Computed values

cubic MnRhNiGa (#216) by DFT-HSE06 => net spin moment 1.28 μB/atom
monoclinic HfVO4 (#14) by DFT-HSE06 => net spin moment 0.17 μB/atom
MnFeAl (P4/nmm) by vdW-DF-cx => net spin moment 0.59 μB/atom
trigonal FeMn2CoNi8 (#162) by DFT-r2SCAN => net spin moment 1.45 μB/atom